Simulation summary

formula	system	theory	remark	log10 uptake rate on W(110) minus log10 uptake rate on Si3N4 at 150 °C	log10 uptake rate on W(110) minus log10 uptake rate on Si3N4 at 250 °C	log10 uptake rate on W(110) minus log10 uptake rate on Si3N4 at 350 °C
adsorbate-free W(110) against non-crystalline Si3N4 with 4.3 NH2 and 4.3 NH per square nanometre	initial uptake of (cyclopentadienyl)trimethoxohafnium with no inhibitor, P_prec = 10 Pa	transition-state theory on optB88-vdW//r2SCAN+rVV10 (no better than guessing on published processes)	r2SCAN+rVV10 missed its lab check on sticking probabilities; first steps on ideal surfaces, not a film's selectivity; one patch of a glass that a learned potential made; the slab has a lower form; this approach missed its lab check on selectivity; uptake on W(110) may be too high	3.2	3.8	4.5